First-principles data

DFT (r2SCAN) run on FeBaSi3 (I4mm), (100)-oriented surface, 12.7 Å slab (remark: doubtful: it includes the strain energy of another functional's geometry) finished: E_surf = 0.4 J m⁻²